First-principles data

CaO<sub>6</sub>Pb<sub>2</sub>Ru (R3), R3 configuration, 43% heteroatomic pairs by r2SCAN+rVV10 (remark: doubtful: it includes the strain energy of another functional's geometry) => energy relative to the R-3 order with 57% unlike pairs 34.23 meV/atom
CdLa<sub>2</sub>NiO<sub>6</sub> (R3), R3 configuration, 43% heteroatomic pairs by PBE0 (remark: doubtful: it includes the strain energy of another functional's geometry) => energy relative to the R-3 order with 57% unlike pairs 79.97 meV/atom